Computed values

r²SCAN run on CdTe, vacancy-hydrogen pair (Vac_Te–H_i), charge -1, atom: Te with 4 Cd at 2.82 to 3.25 Å, 4.3 Å from the defect (remark: the vacancy's electrons may be shared out unevenly) finished: QTAIM atomic charge of Te in the ground state = -0.60 e, shift in the QTAIM atomic charge of Te from its value in the defect-free crystal = 0.00 e